First-principles data

HSE06 hybrid DFT predicts that MnPtSb (space group F-43m) has a maximum local spin moment of 4.287 Bohr magnetons. As measured, it has an ordered moment of 4.02 μB (half-Heusler, for Mn, spin moment only, XMCD sum rules).